Computed values

When the 96 O atoms in amorphous InGaZnO4 generated with a cooling rate of 270 K/ps (no defects, quench #3) is calculated with HSE06 on r²SCAN geometries (remark: such values missed their lab check; a learned potential made the glass), the mean abs(C_Q) of O-17 over all sites is 3.98 MHz, the magnitude of the ¹⁷O quadrupole coupling constant C_Q averaged over the 48 atoms with 3 metal nearest neighbors is 5.16 MHz and the magnitude of the ¹⁷O quadrupole coupling constant C_Q averaged over the 47 atoms with 4 metal nearest neighbors is 2.70 MHz.
When the 98 O atoms in amorphous mixed oxide of indium, gallium and zinc in the atomic proportions 2:2:1 (no defects, quench #7) is calculated with r²SCAN with semicore states (remark: such values missed their lab check; a learned potential made the glass), the mean abs(C_Q) of O-17 over all sites is 3.82 MHz, the magnitude of the ¹⁷O quadrupole coupling constant C_Q averaged over the 55 atoms with 3 metal nearest neighbors is 4.77 MHz and the magnitude of the ¹⁷O quadrupole coupling constant C_Q averaged over the 43 atoms with 4 metal nearest neighbors is 2.59 MHz.